We ran PBE0-D3(BJ) on gaseous Re(CO)4 and found that its shortest Re-C distance (centre to ligand) is 1.887 Å, its longest Re-C distance (centre to ligand) is 1.987 Å, its intrinsic atomic orbital charge on the central Re is 0.41 e and its Bader charge on the central Re is 1.09 e.
We ran PBE0-D3(BJ) on gaseous ReCp(CO)2(PEt3) and found that its shortest Re-C distance (centre to ligand) is 1.887 Å, its longest Re-C distance (centre to ligand) is 2.310 Å, its Re-P distance (centre to ligand) is 2.323 Å, its intrinsic atomic orbital charge on the central Re is 0.40 e and its Bader charge on the central Re is 1.01 e.